{"formula": "tetragonal Pd4Ag4Au", "sg": "I4/mmm", "xc": "r2SCAN", "volume-specific absorption cross-section σ_abs/V of a small sphere in H₂O (400–700 nm) [μm²/μm³]": 21, "volume-specific absorption cross-section σ_abs/V of a small sphere in H₂O (700–1350 nm) [μm²/μm³]": 5.9}
{"formula": "Ba3Cu2Sb4", "sg": "C2/m", "xc": "r2SCAN+rVV10", "volume-specific absorption cross-section σ_abs/V of a small sphere in H₂O (400–700 nm) [μm²/μm³]": 12, "volume-specific absorption cross-section σ_abs/V of a small sphere in H₂O (700–1350 nm) [μm²/μm³]": 7.4}